At the r²SCAN with HSE06 band edges level, carbon replacing arsenic (CAs) in As1 Cu1 Ge1 S1 in R3m (under the most favorable growth conditions for the defect) shows a ΔEf(q = 0) with the Fermi energy at the VBM of 2.36 eV and a ΔEf(q = -1) with the Fermi energy at the VBM of 2.43 eV.